Y$_4$Ru$_4$Ga (space group C2/m)
functional: SevenNet-0 (machine-learned potential)
softest optical mode frequency at q = 0 (negative if unstable): 66.27 cm⁻¹

HfCuPb (space group P6$_3$/mmc)
functional: hybrid DFT (HSE06)
softest optical mode frequency at q = 0 (negative if unstable): -61.73 cm⁻¹